Computed values

According to r²SCAN, LaZn2 [P6/mmm] (at 3 GPa) has a mean density of states in a window of roughly ±0.2 eV centred on E_F of 0.663 states/eV per atom and a mean carrier speed at the Fermi energy of 4.787 10⁵ m/s. At the PBE level, RuPbO3 [No. 160] (remark: not the ground state; doubtful) shows a mean density of states in a window of roughly ±0.2 eV centred on E_F of 0.503 states/eV per atom. At the PBE level, PbTaSe2 [No. 187] (strained +4.5% in shear between [0001] and [1-100]) shows a mean density of states in a window of roughly ±0.2 eV centred on E_F of 0.445 states/eV per atom, a mean carrier speed at the Fermi energy of 4.901 10⁵ m/s, an elastic strain energy of 1.098 meV per atom and a tangential stress of 0.310 GPa. According to PBE, R8 Ge has a mean density of states in a window of roughly ±0.2 eV centred on E_F of 0.126 states/eV per atom. According to optB88-vdW, NiPtRu2 [No. 156] ((0001) in-plane biaxial strain of -1.5%) (remark: doubtful: the average over energy may be far from the value at the Fermi level itself, and can even change the other way) has a mean density of states in a window of roughly ±0.2 eV centred on E_F of 1.362 states/eV per atom. According to LDA, RePtSe2Te2 [No. 6] has a mean density of states in a window of roughly ±0.2 eV centred on E_F of 0.542 states/eV per atom. According to r²SCAN, Ni2Co2GeSi3 [No. 6] (cell parameters taken from Pt2Ni2GeSi3) has a mean density of states in a window of roughly ±0.2 eV centred on E_F of 0.347 states/eV per atom. According to r²SCAN+rVV10, Pt2VSe4Te2 [No. 164] has a mean density of states in a window of roughly ±0.2 eV centred on E_F of 0.473 states/eV per atom, a spin polarization near the Fermi level of 66.92 % and a highest spin moment of any atom of 1.842 Bohr magnetons. At the WC level, TaWMoP3 [Amm2] shows a mean density of states in a window of roughly ±0.2 eV centred on E_F of 0.417 states/eV per atom. At the r²SCAN level, Cr2SbTe [No. 187] shows a mean density of states in a window of roughly ±0.2 eV centred on E_F of 0.340 states/eV per atom, a mean carrier speed at the Fermi energy of 4.718 10⁵ m/s, a spin polarization near the Fermi level of 42.42 % and a highest spin moment of any atom of 3.211 Bohr magnetons. At the revPBE level, MnVTa2 [No. 10] ((001) in-plane biaxial strain of -1%) shows a mean density of states in a window of roughly ±0.2 eV centred on E_F of 0.999 states/eV per atom and a mean carrier speed at the Fermi energy of 3.673 10⁵ m/s. At the LAK level, Pd6AlBBi [No. 174] shows a mean density of states in a window of roughly ±0.2 eV centred on E_F of 0.286 states/eV per atom. At the PBE level, TaC [No. 194] (at 10 gigapascals) shows a mean density of states in a window of roughly ±0.2 eV centred on E_F of 0.417 states/eV per atom. At the PBEsol level, Nb3Sc [No. 10] shows a mean density of states in a window of roughly ±0.2 eV centred on E_F of 1.328 states/eV per atom. At the LDA level, Cu2La [No. 191] shows a mean density of states in a window of roughly ±0.2 eV centred on E_F of 0.610 states/eV per atom and a mean carrier speed at the Fermi energy of 5.436 10⁵ m/s. At the PBE level, Ag [Fm-3m] shows a mean density of states in a window of roughly ±0.2 eV centred on E_F of 0.275 states/eV per atom, a mean carrier speed at the Fermi energy of 13.95 10⁵ m/s, a Drude ħω_p (rms average over x, y and z) of 8.986 eV and an orientation-averaged ρλ product of 8.678 10⁻¹⁶ Ω m². In experiments on it, the plasma energy is 9.2 eV (optical constants). According to r²SCAN+rVV10, Pb4C3Ge [No. 38] has a mean density of states in a window of roughly ±0.2 eV centred on E_F of 0.166 states/eV per atom. At the PBEsol level, InAg3 [No. 221] (cell parameters taken from Cd3In) shows a mean density of states in a window of roughly ±0.2 eV centred on E_F of 0.362 states/eV per atom. According to PBEsol, InAuPdPt [No. 25] ((001) in-plane biaxial strain of +0.5%) has a mean density of states in a window of roughly ±0.2 eV centred on E_F of 0.294 states/eV per atom and a mean carrier speed at the Fermi energy of 8.154 10⁵ m/s. At the LDA (VWN) level, NiYC2 [No. 38] shows a mean density of states in a window of roughly ±0.2 eV centred on E_F of 0.329 states/eV per atom and a mean carrier speed at the Fermi energy of 3.494 10⁵ m/s. According to r²SCAN, an atomically thin sheet of MoS2 has a mean density of states in a window of roughly ±0.2 eV centred on E_F of 0.450 states/eV per atom. According to PBE, AgCa [No. 63] has a mean density of states in a window of roughly ±0.2 eV centred on E_F of 0.596 states/eV per atom and a mean carrier speed at the Fermi energy of 5.560 10⁵ m/s. According to PBE, W2CrCN2 [No. 38] (-1% [100] uniaxial strain) has a mean density of states in a window of roughly ±0.2 eV centred on E_F of 0.499 states/eV per atom, an elastic strain energy of 2.584 meV per atom and a uniaxial stress σ (positive in tension) of -8.584 GPa. At the SCAN level, HgCdSbCl [No. 156] shows a mean density of states in a window of roughly ±0.2 eV centred on E_F of 0.217 states/eV per atom and a mean carrier speed at the Fermi energy of 3.772 10⁵ m/s.